First-principles data

A surface N atom (bonded to 3 Al, and to Al of the adsorbate; level with the adsorbate-free surface's top heavy atom; one of 2 alike) beside reacted AlCl3 (split into AlCl2 (on Al and N) and Cl (on Al)) on bare AlN(10-10) (coverage 1.08 per nm²) was studied in r2SCAN on r2SCAN+rVV10 geometries (remark: other products may be lower), where its ground-state Bader charge of N equals -2.39 e, its N Bader charge (core-hole state, incl. hole charge) equals -1.76 e and its highest minus lowest initial-state N 1s core-level shift (CLS) among like atoms equals 0.23 eV.